Calculations on Be2GeN in P63/mmc with a learned potential, on a structure that the potential relaxed and DFT didn't yield a V_MLIP (MLIP-relaxed geometry, not DFT-relaxed) of 9.86 Å3/atom, a MLFF formation energy E_form of the MLFF-optimised structure without DFT re-optimisation of -0.416 eV/atom and a MLIP energy above competing phases (MLIP-relaxed structure, no DFT relaxation) of 351 meV/atom.
With a learned potential, on a structure that the potential relaxed and DFT didn't, we obtain for Sc2Ir5Ge in Pbam a V_MLIP (MLIP-relaxed geometry, not DFT-relaxed) of 14.84 Å3/atom, a MLFF formation energy E_form of the MLFF-optimised structure without DFT re-optimisation of -0.735 eV/atom and a MLIP energy above competing phases (MLIP-relaxed structure, no DFT relaxation) of 7 meV/atom.
With a learned potential, on a structure that the potential relaxed and DFT didn't, we obtain for Ca4Ti2Ta3N9 in P-3m1 a V_MLIP (MLIP-relaxed geometry, not DFT-relaxed) of 11.52 Å3/atom, a MLFF formation energy E_form of the MLFF-optimised structure without DFT re-optimisation of -1.396 eV/atom and a MLIP energy above competing phases (MLIP-relaxed structure, no DFT relaxation) of 31 meV/atom.
Calculations on lithium tetrafluoroaluminate in P21/c with a learned potential, on a structure that the potential relaxed and DFT didn't yield a V_MLIP (MLIP-relaxed geometry, not DFT-relaxed) of 9.53 Å3/atom, a MLFF formation energy E_form of the MLFF-optimised structure without DFT re-optimisation of -3.694 eV/atom and a MLIP energy above competing phases (MLIP-relaxed structure, no DFT relaxation) of 12 meV/atom.
Calculations on Tm4Ge6O5 in P-3m1 with a learned potential, on a structure that the potential relaxed and DFT didn't yield a V_MLIP (MLIP-relaxed geometry, not DFT-relaxed) of 16.76 Å3/atom, a MLFF formation energy E_form of the MLFF-optimised structure without DFT re-optimisation of -2.192 eV/atom and a MLIP energy above competing phases (MLIP-relaxed structure, no DFT relaxation) of 84 meV/atom.
Calculations on Cs3Pt3In5 in P-6m2 with a learned potential, on a structure that the potential relaxed and DFT didn't yield a V_MLIP (MLIP-relaxed geometry, not DFT-relaxed) of 41.58 Å3/atom, a MLFF formation energy E_form of the MLFF-optimised structure without DFT re-optimisation of -0.307 eV/atom and a MLIP energy above competing phases (MLIP-relaxed structure, no DFT relaxation) of 83 meV/atom.
With a learned potential, on a structure that the potential relaxed and DFT didn't, we obtain for LaV3N5 in Cmcm a V_MLIP (MLIP-relaxed geometry, not DFT-relaxed) of 10.35 Å3/atom, a MLFF formation energy E_form of the MLFF-optimised structure without DFT re-optimisation of -0.952 eV/atom and a MLIP energy above competing phases (MLIP-relaxed structure, no DFT relaxation) of 228 meV/atom.
Calculations on Sc4OsI5 in C2/m with a learned potential, on a structure that the potential relaxed and DFT didn't yield a V_MLIP (MLIP-relaxed geometry, not DFT-relaxed) of 29.44 Å3/atom, a MLFF formation energy E_form of the MLFF-optimised structure without DFT re-optimisation of -1.001 eV/atom and a MLIP energy above competing phases (MLIP-relaxed structure, no DFT relaxation) of 111 meV/atom.
Calculations on Al4SiS3 in P-3m1 with a learned potential, on a structure that the potential relaxed and DFT didn't yield a V_MLIP (MLIP-relaxed geometry, not DFT-relaxed) of 21.58 Å3/atom, a MLFF formation energy E_form of the MLFF-optimised structure without DFT re-optimisation of -0.669 eV/atom and a MLIP energy above competing phases (MLIP-relaxed structure, no DFT relaxation) of 158 meV/atom.
Calculations on Nb5C4O in R-3m with a learned potential, on a structure that the potential relaxed and DFT didn't yield a V_MLIP (MLIP-relaxed geometry, not DFT-relaxed) of 11.10 Å3/atom, a MLFF formation energy E_form of the MLFF-optimised structure without DFT re-optimisation of -0.930 eV/atom and a MLIP energy above competing phases (MLIP-relaxed structure, no DFT relaxation) of 97 meV/atom.
With a learned potential, on a structure that the potential relaxed and DFT didn't, we obtain for Sn9Ge in P1 a V_MLIP (MLIP-relaxed geometry, not DFT-relaxed) of 35.42 Å3/atom, a MLFF formation energy E_form of the MLFF-optimised structure without DFT re-optimisation of 0.137 eV/atom and a MLIP energy above competing phases (MLIP-relaxed structure, no DFT relaxation) of 137 meV/atom.
Calculations on LiRu2SnGe2 in P63/mmc with a learned potential, on a structure that the potential relaxed and DFT didn't yield a V_MLIP (MLIP-relaxed geometry, not DFT-relaxed) of 15.37 Å3/atom, a MLFF formation energy E_form of the MLFF-optimised structure without DFT re-optimisation of -0.188 eV/atom and a MLIP energy above competing phases (MLIP-relaxed structure, no DFT relaxation) of 174 meV/atom.
With a learned potential, on a structure that the potential relaxed and DFT didn't, we obtain for CaBi2O4 in R-3m a V_MLIP (MLIP-relaxed geometry, not DFT-relaxed) of 14.92 Å3/atom, a MLFF formation energy E_form of the MLFF-optimised structure without DFT re-optimisation of -1.637 eV/atom and a MLIP energy above competing phases (MLIP-relaxed structure, no DFT relaxation) of 197 meV/atom.
Calculations on Sc6MgB10S2 in P-6m2 with a learned potential, on a structure that the potential relaxed and DFT didn't yield a V_MLIP (MLIP-relaxed geometry, not DFT-relaxed) of 11.31 Å3/atom, a MLFF formation energy E_form of the MLFF-optimised structure without DFT re-optimisation of -0.974 eV/atom and a MLIP energy above competing phases (MLIP-relaxed structure, no DFT relaxation) of 129 meV/atom.
With a learned potential, on a structure that the potential relaxed and DFT didn't, we obtain for Cu2Pd3O8 in C2/m a V_MLIP (MLIP-relaxed geometry, not DFT-relaxed) of 10.85 Å3/atom, a MLFF formation energy E_form of the MLFF-optimised structure without DFT re-optimisation of -0.478 eV/atom and a MLIP energy above competing phases (MLIP-relaxed structure, no DFT relaxation) of 65 meV/atom.
Calculations on ZrSnO3 in R-3 with a learned potential, on a structure that the potential relaxed and DFT didn't yield a V_MLIP (MLIP-relaxed geometry, not DFT-relaxed) of 17.28 Å3/atom, a MLFF formation energy E_form of the MLFF-optimised structure without DFT re-optimisation of -2.733 eV/atom and a MLIP energy above competing phases (MLIP-relaxed structure, no DFT relaxation) of 152 meV/atom.
Calculations on zinc tetrafluoroberyllate in Cmcm with a learned potential, on a structure that the potential relaxed and DFT didn't yield a V_MLIP (MLIP-relaxed geometry, not DFT-relaxed) of 10.80 Å3/atom, a MLFF formation energy E_form of the MLFF-optimised structure without DFT re-optimisation of -3.076 eV/atom and a MLIP energy above competing phases (MLIP-relaxed structure, no DFT relaxation) of 35 meV/atom.
Calculations on HgIn2O2SI2 in P-1 with a learned potential, on a structure that the potential relaxed and DFT didn't yield a V_MLIP (MLIP-relaxed geometry, not DFT-relaxed) of 24.60 Å3/atom, a MLFF formation energy E_form of the MLFF-optimised structure without DFT re-optimisation of -1.012 eV/atom and a MLIP energy above competing phases (MLIP-relaxed structure, no DFT relaxation) of 81 meV/atom.
With a learned potential, on a structure that the potential relaxed and DFT didn't, we obtain for HfCo3 in Pm-3m a V_MLIP (MLIP-relaxed geometry, not DFT-relaxed) of 12.86 Å3/atom, a MLFF formation energy E_form of the MLFF-optimised structure without DFT re-optimisation of -0.187 eV/atom and a MLIP energy above competing phases (MLIP-relaxed structure, no DFT relaxation) of 92 meV/atom.
With a learned potential, on a structure that the potential relaxed and DFT didn't, we obtain for Hg2Zn in Immm a V_MLIP (MLIP-relaxed geometry, not DFT-relaxed) of 20.33 Å3/atom, a MLFF formation energy E_form of the MLFF-optimised structure without DFT re-optimisation of 0.026 eV/atom and a MLIP energy above competing phases (MLIP-relaxed structure, no DFT relaxation) of 26 meV/atom.
Calculations on Zr6Nb2C6NH in Fm-3m with a learned potential, on a structure that the potential relaxed and DFT didn't yield a V_MLIP (MLIP-relaxed geometry, not DFT-relaxed) of 12.10 Å3/atom, a MLFF formation energy E_form of the MLFF-optimised structure without DFT re-optimisation of -0.990 eV/atom and a MLIP energy above competing phases (MLIP-relaxed structure, no DFT relaxation) of 88 meV/atom.
Calculations on LiTaRe4 in F-43m with a learned potential, on a structure that the potential relaxed and DFT didn't yield a V_MLIP (MLIP-relaxed geometry, not DFT-relaxed) of 16.02 Å3/atom, a MLFF formation energy E_form of the MLFF-optimised structure without DFT re-optimisation of 0.193 eV/atom and a MLIP energy above competing phases (MLIP-relaxed structure, no DFT relaxation) of 348 meV/atom.
With a learned potential, on a structure that the potential relaxed and DFT didn't, we obtain for Ho3ZrSb5 in P63/mcm a V_MLIP (MLIP-relaxed geometry, not DFT-relaxed) of 25.07 Å3/atom, a MLFF formation energy E_form of the MLFF-optimised structure without DFT re-optimisation of -1.006 eV/atom and a MLIP energy above competing phases (MLIP-relaxed structure, no DFT relaxation) of 94 meV/atom.
With a learned potential, on a structure that the potential relaxed and DFT didn't, we obtain for ZrTa2S6 in C2/m a V_MLIP (MLIP-relaxed geometry, not DFT-relaxed) of 19.92 Å3/atom, a MLFF formation energy E_form of the MLFF-optimised structure without DFT re-optimisation of -1.327 eV/atom and a MLIP energy above competing phases (MLIP-relaxed structure, no DFT relaxation) of 47 meV/atom.
Calculations on KBaInMoO6 in F-43m with a learned potential, on a structure that the potential relaxed and DFT didn't yield a V_MLIP (MLIP-relaxed geometry, not DFT-relaxed) of 13.34 Å3/atom, a MLFF formation energy E_form of the MLFF-optimised structure without DFT re-optimisation of -2.349 eV/atom and a MLIP energy above competing phases (MLIP-relaxed structure, no DFT relaxation) of 47 meV/atom.
Calculations on ScGeTe in P4/nmm with a learned potential, on a structure that the potential relaxed and DFT didn't yield a V_MLIP (MLIP-relaxed geometry, not DFT-relaxed) of 21.63 Å3/atom, a MLFF formation energy E_form of the MLFF-optimised structure without DFT re-optimisation of -0.877 eV/atom and a MLIP energy above competing phases (MLIP-relaxed structure, no DFT relaxation) of 97 meV/atom.
Calculations on Cu2ZnAl in P-3m1 with a learned potential, on a structure that the potential relaxed and DFT didn't yield a V_MLIP (MLIP-relaxed geometry, not DFT-relaxed) of 13.72 Å3/atom, a MLFF formation energy E_form of the MLFF-optimised structure without DFT re-optimisation of -0.127 eV/atom and a MLIP energy above competing phases (MLIP-relaxed structure, no DFT relaxation) of 41 meV/atom.
Calculations on Hg3CdGa2S2Cl6 in P-1 with a learned potential, on a structure that the potential relaxed and DFT didn't yield a V_MLIP (MLIP-relaxed geometry, not DFT-relaxed) of 25.32 Å3/atom, a MLFF formation energy E_form of the MLFF-optimised structure without DFT re-optimisation of -0.958 eV/atom and a MLIP energy above competing phases (MLIP-relaxed structure, no DFT relaxation) of 12 meV/atom.
With a learned potential, on a structure that the potential relaxed and DFT didn't, we obtain for La2YInTe6 in Cmc21 a V_MLIP (MLIP-relaxed geometry, not DFT-relaxed) of 34.64 Å3/atom, a MLFF formation energy E_form of the MLFF-optimised structure without DFT re-optimisation of -1.399 eV/atom and a MLIP energy above competing phases (MLIP-relaxed structure, no DFT relaxation) of 49 meV/atom.
Calculations on Zr3N2Se in P63/mmc with a learned potential, on a structure that the potential relaxed and DFT didn't yield a V_MLIP (MLIP-relaxed geometry, not DFT-relaxed) of 14.13 Å3/atom, a MLFF formation energy E_form of the MLFF-optimised structure without DFT re-optimisation of -1.697 eV/atom and a MLIP energy above competing phases (MLIP-relaxed structure, no DFT relaxation) of 106 meV/atom.
Calculations on NaBi3S5 in P-1 with a learned potential, on a structure that the potential relaxed and DFT didn't yield a V_MLIP (MLIP-relaxed geometry, not DFT-relaxed) of 25.86 Å3/atom, a MLFF formation energy E_form of the MLFF-optimised structure without DFT re-optimisation of -0.480 eV/atom and a MLIP energy above competing phases (MLIP-relaxed structure, no DFT relaxation) of 37 meV/atom.
With a learned potential, on a structure that the potential relaxed and DFT didn't, we obtain for Sc3Sb2Te3 in I4/mmm a V_MLIP (MLIP-relaxed geometry, not DFT-relaxed) of 26.11 Å3/atom, a MLFF formation energy E_form of the MLFF-optimised structure without DFT re-optimisation of -1.078 eV/atom and a MLIP energy above competing phases (MLIP-relaxed structure, no DFT relaxation) of 71 meV/atom.